DFT results

orthorhombic Ga₅P₄Sb (space group Imm2) by r²SCAN -> lowest Γ-point phonon frequency excluding acoustic modes (imaginary reported as negative) 62.53 cm-1
zhangpeishanite (BaFCl), +2.4% shear deformation between [001] and [110] by r²SCAN -> energy relative to the unstrained structure 0.890 meV atom⁻¹, shear stress σs 0.508 GPa